Computed values

H-covered Ge(110), reaction GaCH3(g) + H* → GaH(CH3)* (insertion in a surface bond) at a surface Ge atom, 1.36 nm² cell by transition-state theory on rev-vdW-DF2//r²SCAN+rVV10 (remark: not checked against measurements) => base-10 logarithm of the per-site rate (s⁻¹, per free site) of barrier crossing from the gas at 1 Torr and 300 °C 1.5, base-10 logarithm of the per-site rate (s⁻¹, per free site) of barrier crossing from the gas at 1 Torr and 400 °C 1.7, base-10 logarithm of the per-site rate (s⁻¹, per free site) of barrier crossing from the gas at 1 Torr and 500 °C 1.8, log10 k (s⁻¹) for barrier crossing from the adsorbed state, 300 °C 9.2, log10 k (s⁻¹) for barrier crossing from the adsorbed state, 400 °C 9.7, log10 k (s⁻¹) for barrier crossing from the adsorbed state, 500 °C 10.1